Calculated properties

MgZrTa₂O₈ (P2), N_O (site 2 of 4), substitution level 1/16 | GGA-PBEsol (remark: doubtful: differences from other cells or methods may come from unequal k-meshes, smearings or other settings) | largest atomic spin magnetic moment: 0.591 Bohr magnetons
Li₄Sr₃Ge₂N₆ (C2/m), neutral V_N (4-fold site), 45 atoms/cell | DSH (remark: doubtful: the result may have an error that comes from the set-up or the analysis) | largest atomic spin magnetic moment: 0.069 Bohr magnetons
Cs₂MoF₅ (P4/mmm) | TM | largest atomic spin magnetic moment: 2.465 Bohr magnetons
NaNiO₂ (0 1 0) (P2₁/c), 6.0 Å thick film | GGA-PBEsol | largest atomic spin magnetic moment: 1.316 Bohr magnetons